Simulation summary

crystal, symmetry, case, functional, result
Cu2HgF4, "C2/c, #15", -, DFT-r2SCAN, (ρλ)_max (worst transport axis) 111 ×10⁻¹⁶ Ω m²; degree of transport spin polarisation 21 %
CaPtAg, Cmcm, -, DFT-r2SCAN, mean Bader basin volume V_Bader of Ca 13.5 Å3; mean Bader basin volume V_Bader of Pt 27.9 Å3; mean Bader basin volume V_Bader of Ag 20.8 Å3
Ni2Pt5B4, C2/m, -, DFT-r2SCAN, second-order elastic constant C46 -7.8 GPa
Cs8HBr4Cl3, "R-3m, #166", -, r2SCAN+rVV10, DOS effective mass md* of the conduction band 0.56 m_e; CB effective density of states at 300 K 1e+19 per cm³; E_CB2 − E_CB1 0.11 eV; mh 16 m_e; DOS effective mass m*_DOS (holes) 9.9 m_e; VB effective density of states at 300 K 7.8e+20 per cm³
BaGe2O5, "Cmce, #64", -, GW (G0W0@r2SCAN), theoretical band gap Eg 4.64 eV
RhO(SO4), "C2/c, #15", -, DFT-r2SCAN, bulk modulus of elasticity 77.2 GPa
BaPt2SnBi, "P21/m, #11", tin-119 Mössbauer spectra, r2SCAN+rVV10, Sn isomer shift relative to CaSnO3 or SnO2 1.72 mm/s; Mössbauer quadrupole splitting of tin 0.68 mm/s; principal component of the electric field gradient at the tin site -7.73 ×10²¹ V/m²; asymmetry parameter of the electric field gradient at Sn 0.58
Cs6AlAs3, "P21/m, #11", -, r2SCAN+rVV10, mean Bader basin volume V_Bader of Cs 36.9 Å3; mean Bader basin volume V_Bader of Al 12.1 Å3; mean Bader basin volume V_Bader of As 47.2 Å3